[r2SCAN+rVV10] short-circuited Ta(001)/Hf0.5Zr0.5O2(001)/Ta(001) capacitor with the film in the ferroelectric Pca2_1 phase, 8 cation planes thick, ordered alloy, bcc Ta strained to fit the film, abrupt single-domain model, polarization counted from cubic fluorite, at the interface that the polarization points away from (remark: not checked against measurements): areal density of contacts from the film's Hf to the electrode's Ta = 11.4 per nm², shortest length of contacts from the film's Hf to the electrode's Ta = 3.04 Å, mean length of contacts from the film's Hf to the electrode's Ta = 3.60 Å